Compound & Space group & Method & Result \\
\hline
YMgPd₂ & P4/mmm & DFT (r2SCAN) & resistivity times mean free path along worst axis 13.8 ×10⁻¹⁶ Ω m² \\
Ca2Pd4Ga3 & Cmce & DFT (r2SCAN) & resistivity times mean free path along worst axis 22.9 ×10⁻¹⁶ Ω m² \\
Ti₂FeAl & P4/mmm & DFT (r2SCAN) & resistivity times mean free path along worst axis 24.7 ×10⁻¹⁶ Ω m²; spin polarisation of current 10 % \\
Pt9Ga3B4 & P-62c & DFT (r2SCAN) & resistivity times mean free path along worst axis 38.9 ×10⁻¹⁶ Ω m² \\
CaLa₂Ag₆ & P6/mmm & DFT (r2SCAN) & resistivity times mean free path along worst axis 16.3 ×10⁻¹⁶ Ω m² \\
MgRh4Zn2Al & P4/mmm & DFT (r2SCAN) & resistivity times mean free path along worst axis 9.85 ×10⁻¹⁶ Ω m² \\
ZrAu₆In & Pmm2 & DFT (r2SCAN) & resistivity times mean free path along worst axis 20.9 ×10⁻¹⁶ Ω m² \\
Ca₄Ag₃Au & Pmm2 & DFT (r2SCAN) & resistivity times mean free path along worst axis 18.7 ×10⁻¹⁶ Ω m² \\